Computed values

Calculations on an O atom (bonded to 1 Ga and 3 Zn; 3.90 Å from the defect) at interstitial H (charge -1; as H on metal; nearest metals Zn at 1.6 Å, Zn at 1.8 Å, Ga at 2.8 Å, Ga at 2.9 Å and Ga at 3.1 Å) in a-GaZnO (Ga:Zn = 1:2) with DFT (r2SCAN) (remark: not checked against measurements; a learned potential made the glass; usually not the lowest form at this charge; without the cell's charged background, about 0.2 eV higher per unit of positive charge; with the core hole its sign may differ) yield an initial-state O 1s binding-energy shift (relative to its element's mean in the defect-free film) of 0.12 eV and an initial-state O 1s binding-energy shift (relative to the same atom without the defect) of -0.12 eV.